Calculated properties

1. Ta3WB3 (R3m), at 3 GPa: MACE-MPA-0 (machine-learned potential) cell volume per atom 12.6 Å3/atom